{"compound": "Mo(110) surface covered by half a monolayer of oxygen on triply coordinated sites in a (2×1) pattern", "system": "inhibitor layer of aniline (bound by aniline → C6H6N* + ½ H2), inhibitor coverage 0.6 nm⁻² (molecules), 1.82 nm² cell", "method": "r2SCAN+rVV10", "fraction of the surface covered by the molecules' van der Waals spheres": 0.19, "diameter of the widest opening [Å]": 10.4, "mean height of the molecules' top atoms above the surface [Å]": 3.6}
{"compound": "a-HfO2 with an OH site density of 6.7 sites/nm²", "system": "inhibitor layer of CF3C2H4SH (bound by CF3C2H4SH + OH* → C3H4SF3* + H2O), inhibitor coverage 0.8 nm⁻² (molecules), 1.19 nm² cell", "method": "r2SCAN+rVV10", "remark": "one patch of a glass that a learned potential made", "fraction of the surface covered by the molecules' van der Waals spheres": 0.27, "diameter of the widest opening [Å]": 8.2, "mean height of the molecules' top atoms above the surface [Å]": 1.9}
{"compound": "methyl-functionalized amorphous SiO2 (model of SiOCH) with 2.8 Si-CH3/nm² and 1.4 OH/nm²", "system": "full inhibitor layer of phenylphosphonic acid (bound by PhPO3H2 + OH* → PC6H6O3* + H2O), inhibitor coverage 0.7 nm⁻² (molecules), 1.45 nm² cell", "method": "r2SCAN+rVV10", "remark": "another form might fill its gaps; one patch of a glass that a learned potential made; the slab may have a lower form", "fraction of the surface covered by the molecules' van der Waals spheres": 0.30}
{"compound": "a-MoO3 with 4.1 OH/nm² (Mo native oxide model)", "system": "full inhibitor layer of bis(dimethylamino)dimethylsilane (bound by SiMe2(NMe2)2 + H* → SiC4H12N* + C2H7N), inhibitor coverage 2.0 nm⁻² (molecules), 1.46 nm² cell", "method": "r2SCAN+rVV10", "remark": "one patch of a glass that a learned potential made; this layer may not form", "fraction of the surface covered by the molecules' van der Waals spheres": 0.78, "diameter of the widest opening [Å]": 3.0, "mean height of the molecules' top atoms above the surface [Å]": 3.6}
{"compound": "Ta(110) (clean surface)", "system": "inhibitor layer of butanethiol (bound by BuSH → C4H9S* + ½ H2), inhibitor coverage 0.8 nm⁻² (molecules), 1.23 nm² cell", "method": "r2SCAN+rVV10", "fraction of the surface covered by the molecules' van der Waals spheres": 0.24, "diameter of the widest opening [Å]": 8.1, "mean height of the molecules' top atoms above the surface [Å]": 5.2}
{"compound": "bare W(110)", "system": "inhibitor layer of (tert-butyl)(dimethylamino)dimethylsilane (bound by SiMe2(tBu)(NMe2) → SiC8H20N* + ½ H2), 1.48 nm² cell, 0.7 molecules per nm²", "method": "r2SCAN+rVV10", "remark": "its electronic state is in doubt", "fraction of the surface covered by the molecules' van der Waals spheres": 0.33, "diameter of the widest opening [Å]": 7.2, "mean height of the molecules' top atoms above the surface [Å]": 6.8}